ordered Sc₀.₈₇₅Al₀.₁₂₅N (space group P2/m), point defect As(N) (site 3 of 4), 1 of 16 replaced by DD-r2SCANH -> calculated largest spacing between adjacent energy levels near the Fermi level 0.647 eV, calculated energy gap between occupied and unoccupied states 0.647 eV
Hf₅MnSb₂(101) surface (space group I4/mcm), 4.9-Å-thick slab by r²SCAN -> E_vac − E_F 4.05 eV